Calculated properties

| Crystal | System | Theory | Remark | Result |
|---|---|---|---|---|
| amorphous In-Ga-Zn oxide (In:Ga:Zn = 5:1:6) | O atom (bonded to 4 Zn at 1.90 to 2.05 Å), defect-free, quenched sample 6 | LAK on r²SCAN geometries | such values missed their lab check; a learned potential made the glass; the sign means little, as η is near 1 | quadrupole coupling C_Q of ¹⁷O -2.82 MHz |
| amorphous In-Zn-O with In:Zn = 1:2 | O atom (bonded to 1 In and 3 Zn at 1.99 to 2.23 Å), melt-quench model no. 6, without defects | r²SCAN with semicore states | such values missed their lab check; a learned potential made the glass | quadrupole coupling C_Q of ¹⁷O 4.30 MHz |
| amorphous In-Ga-O with In:Ga = 1:5 | O atom (bonded to 3 Ga; 2.65 Å from the defect) at an O vacancy (charge 0; the missing O was bonded to 3 Ga; nearest metals Ga at 1.4 Å, Ga at 1.7 Å, Ga at 2.1 Å, Ga at 3.1 Å and Ga at 3.6 Å) | DFT-r2SCAN | such values missed their lab check; a learned potential made the glass | quadrupole coupling C_Q of ¹⁷O 3.88 MHz; field-gradient asymmetry η 0.84 |
| amorphous InGaZnO_x (In/Ga/Zn molar ratio 3/1/1) | O atom (bonded to 3 In and 1 Ga; 3.84 Å from the defect) at interstitial H (charge -1; as H on metal; nearest metals Zn at 1.9 Å, In at 1.9 Å, In at 2.1 Å, In at 3.1 Å and In at 3.2 Å) | HSE06 on r²SCAN geometries | such values missed their lab check; a learned potential made the glass; usually not the lowest form at this charge; includes a lasting rearrangement of the glass | quadrupole coupling C_Q of ¹⁷O 2.77 MHz |
| amorphous Ga-Zn-O with Ga:Zn = 1:2 | O atom (bonded to 1 Ga and 3 Zn at 1.87 to 2.06 Å), melt-quench model no. 4, without defects | LAK on r²SCAN geometries | such values missed their lab check; a learned potential made the glass | quadrupole coupling C_Q of ¹⁷O -2.22 MHz |
| low-density a-InGaZnO₄ (ρ = 4.75 g/cm³) | O atom (bonded to 2 In and 1 Ga; 3.39 Å from the defect) at an O vacancy (charge 0; the missing O was bonded to 2 In and 1 Ga; nearest metals Ga at 1.4 Å, In at 2.0 Å, In at 2.0 Å, Ga at 3.1 Å and Zn at 3.1 Å) | DFT-r2SCAN | such values missed their lab check; a learned potential made the glass | quadrupole coupling C_Q of ¹⁷O 4.40 MHz; field-gradient asymmetry η 0.88 |
| amorphous InGaZnO_x (In/Ga/Zn molar ratio 1/4/1) | O atom (bonded to 2 Ga and 1 Zn at 1.81 to 1.98 Å), melt-quench model no. 3, without defects | r²SCAN with semicore states | such values missed their lab check; a learned potential made the glass | quadrupole coupling C_Q of ¹⁷O 5.28 MHz |
| amorphous In-Ga-Zn oxide (In:Ga:Zn = 5:1:3) | O atom (bonded to 3 In and 1 Zn; 3.43 Å from the defect) at an O vacancy with one H 2.5 Å away (charge -1; as H on metal; the missing O was bonded to 3 In and 1 Zn; the metals nearest to the vacant site are In at 1.6 Å, In at 1.8 Å, Zn at 2.7 Å, In at 2.7 Å and In at 3.3 Å) | LAK on r²SCAN geometries | such values missed their lab check; a learned potential made the glass; metals trap two of the electrons, and in HSE06 such forms are almost never as stable as charge +1 | quadrupole coupling C_Q of ¹⁷O 2.22 MHz |